First-principles data

## trigonal Mg2SnSe3 [P-3m1, #164]
DFT-PBE results
hole mass (harmonic mean over directions): 0.300 m_e
shear modulus (Hill average): 31.64 GPa
Young's modulus (Hill average): 79.91 GPa
elastic constant C11: 93.24 GPa
elastic constant C12: 34.58 GPa

## cubic Sr6N2BiP [Fm-3m, #225]
DFT-PBE results
hole mass (harmonic mean over directions): 0.176 m_e
shear modulus (Hill average): 38.31 GPa
Young's modulus (Hill average): 90.03 GPa
elastic constant C11: 103.0 GPa
elastic constant C12: 17.71 GPa

## tetragonal GaAl2As3 [I-4m2, #119], uniaxial strain ε = +2% along [001]
PBEsol+D3(BJ) results
hole mass (harmonic mean over directions): 0.185 m_e
energy relative to the unstrained cell: 2.071 meV/atom
uniaxial stress, positive in tension: 1.520 GPa

## orthorhombic Mo2SSe3 [Pmn2_1, #31], biaxially strained by -0.8% in the (001) plane
r2SCAN+D3(BJ) results
hole mass (harmonic mean over directions): 0.916 m_e
energy relative to the unstrained cell: 2.103 meV/atom
mean in-plane stress, positive in tension: -1.988 GPa

## tetragonal ZrHfO4 [P-4m2, #115]
DFT-r2SCAN results
remark: doubtful
hole mass (harmonic mean over directions): 1.624 m_e

## monoclinic InAl5N6 [Cm, #8], biaxially strained by -1.2% in the (100) plane
DFT-r2SCAN results
remark: doubtful
hole mass (harmonic mean over directions): 1.045 m_e

## rhombohedral Sc2InGaO6 [R3, #146], +1.5% biaxial (0001) strain at constant perpendicular cell length
DFT-PBEsol results
remark: doubtful
hole mass (harmonic mean over directions): 2.406 m_e

## Sc5Al2N7 [R-3m], on the lattice of Sc5Ga2N7
DFT-PBE results
hole mass (harmonic mean over directions): 0.419 m_e

## tetragonal YIn2BN4 [I4/mmm, #139]
DFT-PBE results
remark: doubtful: the gap is so narrow that the bands may be inverted
hole mass (harmonic mean over directions): 0.129 m_e

## monoclinic Cu3In2AlO6 [C2/m, #12], uniaxial strain ε = +3% along [001]
DFT-PBE results
remark: doubtful
hole mass (harmonic mean over directions): 1.931 m_e

## GaAl5P6 [Cm], +1% biaxial strain in the (100) plane
DFT-PBEsol results
hole mass (harmonic mean over directions): 0.338 m_e
energy relative to the unstrained cell: 1.565 meV/atom
mean in-plane stress, positive in tension: 1.241 GPa

## anatase TiO2 [I4_1/amd, #141], biaxially strained by +0.8% in the (100) plane
DFT-PBE results
hole mass (harmonic mean over directions): 1.504 m_e
energy relative to the unstrained cell: 1.055 meV/atom
mean in-plane stress, positive in tension: 2.014 GPa
experiment: unstrained TiO2 (anatase, I41/amd): hole mass = 0.8 m_e (298 K)

## orthorhombic Si2GeO6 [C222, #21], biaxially strained by +2% in the (010) plane
DFT (LDA) results
remark: doubtful
hole mass (harmonic mean over directions): 2.864 m_e

## Ba2TiSnO6 [Pmm2], +1% biaxial strain in the (010) plane
LAK results
remark: doubtful
hole mass (harmonic mean over directions): 1.148 m_e

## monoclinic Mo4SeTe7 [Pm, #6], biaxially strained by -1.6% in the (001) plane
rev-vdW-DF2 results
remark: doubtful
hole mass (harmonic mean over directions): 0.811 m_e

## Nowotny–Juza LiCdP
r2SCAN+rVV10 results
hole mass (harmonic mean over directions): 0.202 m_e

## MgCdZn2S4 [Pm]
RPBE+D3 results
hole mass (harmonic mean over directions): 0.550 m_e

## beta-quartz GeO2
MS2 results
remark: doubtful
hole mass (harmonic mean over directions): 3.706 m_e

## rhombohedral MgHgS2 [R3m, #160]
DFT-PBEsol results
hole mass (harmonic mean over directions): 0.254 m_e

## monoclinic TiSiC2 [Cm, #8], biaxially strained by +1.6% in the (001) plane
DFT (LDA) results
hole mass (harmonic mean over directions): 0.910 m_e

## orthorhombic SrSnZr2O6 [Pmm2, #25]
PW91 results
remark: doubtful
hole mass (harmonic mean over directions): 2.120 m_e

## AlAs
DFT-r2SCAN results
hole mass (harmonic mean over directions): 0.268 m_e

## orthorhombic Rb5Cl3Br2 [Immm, #71], biaxially strained by -0.5% in the (001) plane
optB88-vdW results
remark: doubtful
hole mass (harmonic mean over directions): 1.886 m_e

## rhombohedral ZrHf2N4 [R3m, #160]
DFT-PBEsol results
hole mass (harmonic mean over directions): 0.619 m_e
shear modulus (Hill average): 90.85 GPa
Young's modulus (Hill average): 240.1 GPa
elastic constant C11: 356.1 GPa
elastic constant C12: 163.6 GPa